Calculated properties

r2SCAN on r2SCAN+rVV10 geometries run on a free-standing (100) film of 8 cation layers cut from tetragonal (P42/nmc) ZrO2, indexed on a 3.6 × 3.6 × 5.2 Å cell, 2×1 cell, bare (remark: not checked against measurements; it may have no barrier to the lower form; only metastable) finished: γ_surf (mean of both faces) = 1.67 J/m^2, relative energy with the bulk monoclinic (P21/c) phase set to zero = 566.5 meV per cation, vacuum-level difference ΔE_vac between the two sides (absolute value) = 1.35 eV
PBEsol on r2SCAN+rVV10 geometries run on a free-standing (001) film of 6 cation layers cut from α-PbO2-type (Pbcn) TiO2, indexed on a 4.5 × 5.5 × 4.9 Å cell, 2×1 cell, with 5 H2O taken up on each face per 50 Å² cell (remark: the same calculation in r2SCAN+rVV10 missed its lab check) finished: γ_surf (mean of both faces, relative to the crystal and free H2O at 0 K) = -0.58 J/m^2, energy of adsorption on the initially bare film, per H₂O (negative when energetically favoured) = -1.103 eV
PBEsol on r2SCAN+rVV10 geometries run on t-Hf₀.₅Zr₀.₅O₂ (101) slab in vacuum (P42/nmc, 5 cation layers), indices based on a 3.6 × 3.6 × 5.2 Å unit cell, layered Hf/Zr ordering, 5 adsorbed H₂O per face, 45 Å² surface cell (remark: the same calculation in r2SCAN+rVV10 missed its lab check; it may have no barrier to the lower form; only metastable) finished: γ_surf (mean of both faces, relative to the crystal and free H2O at 0 K) = -0.61 J/m^2
PBEsol run on platinum(223) surface [#225], unreconstructed (111) vicinal (remark: not checked against measurements) finished: γ_surf = 1.99 J/m^2; vs experiment: Pt (Fm-3m): mean surface energy = 2.28 J/m² (solid at melting point)
one-shot HSE06 on r2SCAN+rVV10 orbitals and geometries run on slab model of the antipolar orthorhombic Pbca HfO₂ (010) surface (free-standing, 6 cation layers), bare slab, Miller indices for a 10.0 × 5.2 × 5.0 Å cell (remark: not checked against measurements; it may have no barrier to the lower form; only metastable) finished: γ_surf (mean of both faces) = 1.76 J/m^2, relative energy with the bulk monoclinic (P21/c) phase set to zero = 517.4 meV per cation